In<sub>4</sub>Pd<sub>2</sub>YLa (010) (space group Amm2), slab thickness = 11.4 Å by r²SCAN+D3(BJ)-ATM (remark: doubtful) -> electronic DOS in a window of about ±0.2 eV centered on the Fermi energy 0.504 states/eV per atom
Fe<sub>2</sub>ThGe<sub>2</sub> (101) (space group I4/mmm), slab thickness = 3.8 Å by DFT (r2SCAN) (remark: doubtful: the reference from which the result counts may be unsound) -> surface energy γ 1.28 J m⁻²